We ran PBEsol ΔSCF on r2SCAN+rVV10 geometries on a surface Hf atom (bonded to 6 O, and to Cl of the adsorbate; 1.6 Å below the adsorbate-free surface's top heavy atom) beside the adsorbed product of the step O-H* + HfCp2Cl2 → O-Hf(C5H5)2Cl* + HCl on hydroxylated monoclinic HfO2(-111), with 2.3 terminal OH and 2.3 bridging OH per nm² (coverage 0.76 per nm²) (remark: its lab check passed, but had no case like this; the product may have lower forms; less sure for a transition metal in a compound) and found that its Hf 4f7/2 binding energy shift relative to the substrate peak is 0.23 eV.
When a Hf atom (in C9H17HfN2; bonded to 2 N and 5 C, and to O of the surface) of the adsorbed product of the step O-H* + HfCp(NMe2)3 → O-Hf(C5H5)(NMe2)2* + HNMe2 on α-cristobalite SiO2(101) slab with single (Q3) silanols at a coverage of 4.9 nm⁻² (adsorbed at an areal density of 0.61/nm²) is calculated with r2SCAN ΔSCF on r2SCAN+rVV10 geometries (remark: not checked against measurements; the product may have lower forms; less sure for a transition metal in a compound), the Hf 4f7/2 core-electron binding energy shift (ΔCEBE) from Hf attached to 3 N and 5 C in gaseous (C5H5)Hf[N(CH3)2]3 is 0.89 eV, the initial-state part of the Hf 4f7/2 shift (relative to Hf bonded to 3 N and 5 C in gaseous HfCp(NMe2)3) is 1.29 eV and the final-state (screening) part of the Hf 4f7/2 shift (relative to Hf bonded to 3 N and 5 C in gaseous HfCp(NMe2)3) is -0.40 eV.